Computed values

Task: estimate the HSE06 on r2SCAN geometries result for an In atom (neighbours O at 2.05, 2.08, 2.11, 2.13 and 2.33 Å; nearest metal Ga at 2.99 Å; 3.94 Å from the defect) at interstitial H (charge +1; as a hydroxyl; nearest metals In at 2.4 Å, In at 2.6 Å, In at 2.6 Å, In at 2.8 Å and In at 2.9 Å) in indium gallium oxide (amorphous, 3 In per 1 Ga) (remark: such values missed their lab check, which had only other elements; a learned potential made the glass).
Answer: ¹¹⁵In C_Q 214 MHz and asymmetry parameter of the nuclear quadrupole interaction 0.53